Computed values

r2SCAN+rVV10 predicts that CuCd₂InSe₄ (Cm, no. 8) has a Cu–Se nearest-neighbor distance of 2.42 angstrom, a Cd–Se nearest-neighbor distance of 2.58 angstrom and an In–Se nearest-neighbor distance of 2.59 angstrom.
r2SCAN+U+rVV10 predicts that C22H34CoN2O20Zn (P-1) has an average N Bader charge of -1.14 e, an average H Bader charge of 0.40 e, an average Zn Bader charge of 1.45 e, an average Co Bader charge of 1.43 e, an average C Bader charge of 0.51 e and an average O Bader charge of -1.27 e.
r2SCAN shifted to the HSE06 gap gives alpha-Mg₂P₂O₇ a refractive index at 589 nm for light polarized nearly perpendicular to the ab plane of 1.60, a RI at 589 nm (vibration direction 6° from a) of 1.61 and a b-axis refractive index at 589 nm of 1.61. In the lab, it shows a refractive index of 1.602.
r2SCAN+rVV10 predicts that BaHgPaCl₆ (P3̄1c, no. 163) has a Pa–Cl nearest-neighbor distance of 2.65 angstrom, a Ba–Cl nearest-neighbor distance of 3.09 angstrom and a Hg–Cl nearest-neighbor distance of 3.46 angstrom.
r2SCAN+rVV10 predicts that Sr3Au4Sb2 (C2/m) has a ρ × λ (worst axis) of 618 ×10⁻¹⁶ Ω m².
r2SCAN shifted to the HSE06 gap predicts that LiYAs₂O₇ (C2, no. 5) has a n∞ of 1.70, an ε_inf of 2.90, a refractive index at 589 nm of 1.72, a long-wavelength birefringence of 0.025, a birefringence (λ = 589 nm) of 0.024 and a Vd of 53.
r2SCAN meta-GGA gives ScPdAl (P6̄2m, no. 189) an intensity reflection coefficient at 450 nm of 53 %, an intensity reflection coefficient at 550 nm of 61 %, an intensity reflection coefficient at 633 nm of 60 % and an intensity reflection coefficient at 650 nm of 58 %.
r2SCAN shifted to the HSE06 gap gives Tl₂PbSnF₆ (P1, no. 1) a threshold energy for direct absorption of 1 per micrometer of 4.22 eV, a calculated absorption edge offset above Eg of 0.40 eV, a threshold energy for direct absorption of 10 per micrometer of 4.52 eV, a direct optical absorption coefficient α at λ = 589 nm of 0.00 per μm and a maximum theoretical PV efficiency for a 0.5-micrometer-thick absorber (direct absorption only) of 0.0 %.
r2SCAN meta-GGA predicts that YIrO₅ (C2/c, no. 15) has an optical dielectric constant (real part, 633 nm) of 6.3 and an optical dielectric constant (imaginary part, 633 nm) of 10.
r2SCAN meta-GGA predicts that Nb₃Ru₅B₂ (P4/mbm, no. 127) has an intensity reflection coefficient at 450 nm of 59 %, an intensity reflection coefficient at 550 nm of 58 %, an intensity reflection coefficient at 633 nm of 57 % and an intensity reflection coefficient at 650 nm of 57 %.
r2SCAN meta-GGA predicts that Ba₂RhCuZn₆ (Fm3̄m, no. 225) has a Cu–Zn nearest-neighbor distance of 2.38 angstrom, a Rh–Zn nearest-neighbor distance of 2.43 angstrom and a Ba–Zn nearest-neighbor distance of 3.40 angstrom.
r2SCAN meta-GGA gives Y₂Sc₂Sn₂N (I4/mmm, no. 139) an unscreened Drude plasma energy of 1.84 eV, a lowest principal unscreened plasma frequency of 1.71 eV, a lowest plasmon energy ħω_pl of 14.34 eV, a total solar absorptance of an opaque surface of 55 %, a visible light transmittance of a 10 nm film of 30 % and a width of the hyperbolic frequency range of 0.00 eV.
HSE06 hybrid DFT gives Rb₃ZrSe₃ (C2/m, no. 12) a calculated smallest direct band-gap energy Eg,dir of 1.03 eV and a calculated E_gap with SO coupling of 0.96 eV.
r2SCAN meta-GGA predicts that CaCoGe₃ (Cmmm, no. 65) has an E_f of -0.3 eV/atom.
r2SCAN meta-GGA predicts that PbMgCdF₆ (P3̄1c, no. 163) has a calculated VBM–CBM gap of 4.7 eV.
r2SCAN meta-GGA gives SrCu₃Si₂ (C2/m, no. 12) a width of the hyperbolic frequency range of 0.00 eV and an average interband ε₂ between 800 and 2500 nm of 27.
r2SCAN meta-GGA gives Pd₃Au₁₂Zn (P4/mmm, no. 123) a plasma frequency of 6.71 eV, an rms band velocity at the Fermi level of 9.37 ×10⁵ m/s, a product of resistivity and mean free path of 11.0 ×10⁻¹⁶ Ω m², a minimum plasma frequency of 6.68 eV, a max. plasma freq. of 6.72 eV and a ρλ product along the best axis of 10.9 ×10⁻¹⁶ Ω m².
r2SCAN+rVV10 predicts that KHgCdCl₅ (C2/c, no. 15) has a 3p-projected electron count per Cl site in the occupied bands of 5.7 and a barycentre of the filled part of the Cl 3p band referenced to the valence band edge Ev of -1.40 eV.
r2SCAN+rVV10 predicts that Rb₂SnBr₅Cl (I4mm, no. 107) has a m*_DOS (electrons) of 0.36 m0, an electron effective density of states (Nc) at 300 K of 5.3e+18 cm⁻³, an energy separation to the next conduction band of 3.66 eV, a hole effective mass of 1.4 m0, a m*_DOS,h of 2.8 m0 and a 300 K effective density of valence-band states NV of 1.2e+20 cm⁻³.
r2SCAN+rVV10 gives SrAg₂SnSe₂S₂ (C2, no. 5) a cell volume per atom of 25 Å3/atom.
r2SCAN meta-GGA predicts that CaY₃Rh₄ (P4/mmm, no. 123) has an E_f of -0.8 eV/atom.
r2SCAN meta-GGA gives Nb₂WB₂ (P4/mbm, no. 127) a shear modulus G of 205 GPa, an elastic modulus (E) of 496 GPa, a Poisson's ratio (μ) of 0.21, a volumetric mass density of 10.6 g/cm^3, a K of 285 GPa and a universal anisotropy factor AU of 0.06.
r2SCAN meta-GGA predicts that ScRhIrSn (I4̄m2, no. 119) has an unscreened Drude plasma energy of 5.06 eV, a lowest principal unscreened plasma frequency of 2.38 eV, a lowest plasmon energy ħω_pl of 14.06 eV, a total solar absorptance of an opaque surface of 45 %, a visible light transmittance of a 10 nm film of 25 % and a width of the hyperbolic frequency range of 0.88 eV.
r2SCAN shifted to the HSE06 gap gives CsGd(CO₃)₂ (P1̄, no. 2) a n∞ of 1.66, an ε_inf of 2.75, a refractive index at 589 nm of 1.67, a long-wavelength birefringence of 0.057, a birefringence (λ = 589 nm) of 0.060 and a Vd of 72.
r2SCAN meta-GGA predicts that LiPbRu₂O₈ (C2/m, no. 12) has a ρ × λ (worst axis) of 181 ×10⁻¹⁶ Ω m² and a transport spin polarization of 100 %.
r2SCAN+U gives Ba₂LaFeO₆ (Fm3̄m, no. 225) a magnitude of CQ(La) of 0.197 MHz, a maximum lanthanum nuclear quadrupole resonance (NQR) frequency of 0.042 MHz, an electric field gradient Vzz at Fe of -0.025 ×10²¹ V/m², a quadrupole asymmetry parameter for iron of 0.00, an electric field gradient Vzz at O of 9.00 ×10²¹ V/m² and a quadrupole asymmetry parameter for oxygen of 0.00.
r2SCAN meta-GGA predicts that Er₁₀Ru₁₀C₁₉ (Cm, no. 8) (remark: metallic, and in good metals electrons carry most of the heat) has a Pugh's ratio B/G of 1.84, a P-wave velocity VP of 5.94 km s⁻¹, a shear wave velocity of 3.33 km s⁻¹, an average sound velocity of 3.71 km s⁻¹, a T_Debye of 476 K and a minimum lattice thermal conductivity κ_min of 1.3 W/m-K.
r2SCAN meta-GGA gives Y₃Ru₃Al (Cmcm, no. 63) an abs. cross section per particle volume (small sphere in water, 400–700 nm) of 14 μm²/μm³ and an abs. cross section per particle volume (small sphere in water, 700–1350 nm) of 4.1 μm²/μm³.
r2SCAN+rVV10 gives NaTl₃U₂Te₆ (C2/m, no. 12) an electric field gradient Vzz at Na of -0.18 ×10²¹ V/m², a quadrupole asymmetry parameter for sodium of 0.69, a magnitude of CQ(Na) of 0.444 MHz and a maximum sodium nuclear quadrupole resonance (NQR) frequency of 0.239 MHz.
r2SCAN meta-GGA predicts that La₂Au₃Sb (Fmmm, no. 69) has a N(EF) including spin-orbit coupling of 0.33 per eV per atom.
r2SCAN meta-GGA gives Zr₃N₂S (P6₃/mmc, no. 194) an elastic constant C11 of 353 GPa, an elastic constant C12 of 128 GPa, an elastic constant C13 of 144 GPa, an elastic constant C33 of 363 GPa and an elastic constant C44 of 166 GPa.
r2SCAN+U gives FeZrSbO₆ (P312, no. 149) a mean Fe spin moment together with the spin it induces in its surroundings of 5 μ_B.